Calculations on Sn7Si (space group I-42m) with PBE (remark: doubtful: the cell and its end members may not have kept one structure) yield an enthalpy of mixing ΔH_mix with respect to pure I41/amd tin and I41/amd silicon of 49.87 meV per atom.